Simulation summary

Ti2V4Co5Ir intermetallic (Imm2)
functional: HSE06
remark: doubtful: it includes the strain energy of another functional's geometry
excess enthalpy over a mechanical mixture of Immm Ti6Co5Ir and Immm V6Co5Ir: -7.508 meV/atom